{"formula": "In4GaAsSb4", "sg": "Imm2", "xc": "PBEsol", "cell length a [angstrom]": 4.489, "unit-cell parameter b [angstrom]": 4.490, "lattice parameter c [angstrom]": 31.74, "crystal density [g cm⁻³]": 5.665, "average nearest-neighbor distance [angstrom]": 2.725}
{"formula": "hexagonal AsC2Hf4Mg", "sg": "#187", "xc": "rMS-RPBEl", "remark": "doubtful: it includes the strain energy of another functional's geometry", "formation energy from the elements [eV/atom]": -0.75}